{"formula": "ordered AlP0.6As0.4", "sg": "C2", "case": "with the lattice vectors of Ga5P3As2", "xc": "DFT-PBEsol", "hole conductivity effective mass (directional harmonic mean) [m0]": 0.308}
{"formula": "Kr", "sg": "Fm-3m", "lab value": "Kr (solid, Fm-3m): band gap 11.7 eV (from Wannier series limit, n=2 and 3 lines, optical exciton series)", "xc": "r2SCAN+rVV10", "calculated band gap E_g [eV]": 7.97}
{"formula": "NbBiFe2O6", "sg": "R3", "xc": "PBEsol+U+SOC", "remark": "doubtful", "hole conductivity effective mass (directional harmonic mean) [m0]": 4.894}
{"formula": "PbAu6Sr2", "sg": "Fm-3m", "xc": "PET-MAD-S 1.6 (machine-learned potential)", "lowest zone-center optical phonon frequency (negative if imaginary) [cm-1]": 35.67}
{"formula": "Rh2O3(II)-type Fe2O3", "sg": "Pbcn", "case": "-2.25% equibiaxial strain in (100)", "lab value": "unstrained Fe2O3 (maghemite (γ)): saturation moment per atom 0.5 μB", "xc": "BEEF-vdW", "net spin moment [μB per atom]": 1.52}
{"formula": "In5AgAu3", "sg": "I-4m2", "xc": "DFT-PBEsol", "electronic density of states near the Fermi level (within about 0.2 eV) [states/eV per atom]": 0.334}
{"formula": "LuWN3", "sg": "R3c", "xc": "PET-OMat-S (machine-learned potential)", "compression modulus [GPa]": 174}
{"formula": "IrCo7Ti8", "sg": "I4/mmm", "case": "at p = 12 GPa", "xc": "DFT-r2SCAN", "electronic density of states near the Fermi level (within about 0.4 eV) [states/eV per atom]": 0.645, "degree of spin polarisation around E_F [%]": 65.41, "highest spin magnetic moment among all atomic sites [Bohr magnetons]": 1.387}
{"formula": "Ga2In5As7", "sg": "R3m", "xc": "MACE-MPA-0 (machine-learned potential)", "G_VRH [GPa]": 21.93, "Young's modulus (Voigt–Reuss–Hill average) [GPa]": 57.77, "elastic constant C11 [GPa]": 87.64, "elastic constant C12 [GPa]": 37.43, "elastic constant C13 [GPa]": 31.24, "elastic constant C33 [GPa]": 98.40}
{"formula": "Mg3Co4Ga", "sg": "P4/mmm", "case": "on the lattice of Mg3Rh4Ga", "xc": "rMS-RPBEl", "remark": "doubtful: the cell isn't fully relaxed", "net spin moment [μB per atom]": 0.59}
{"formula": "SnAu4", "sg": "I4/m", "xc": "DFT-HSE06", "electronic density of states near the Fermi level (within about 0.2 eV) [states/eV per atom]": 0.255}
{"formula": "Sn3TaSSe7", "sg": "P3m1", "case": "+1% equibiaxial strain in (0001)", "xc": "SCAN", "electronic density of states near the Fermi level (within about 0.4 eV) [states/eV per atom]": 0.216}